Computed values

α-cristobalite SiO$_{2}$(101) surface with 4.9 single silanol groups/nm², reaction O-AlH2(NEtMe2)* + H2O → O-AlH(OH)(NEtMe2)* + H2 (co-reactant's ligand exchange; following O-H* + AlH3(NEtMe2) → O-AlH2(NEtMe2)* + H2; the grafted Al is bonded to one O of the surface), cell area 1.63 nm² by transition-state theory on r2SCAN+rVV10 (remark: this method missed its lab check on barriers) => common logarithm of the rate coefficient in s⁻¹ for reaction from the adsorbed state at T = 400 °C 8.9